rev-vdW-DF2 gives rhombohedral GeGa2S4 in R-3m (under an applied pressure of 8 GPa) a theoretical band-gap energy of 0.00 eV.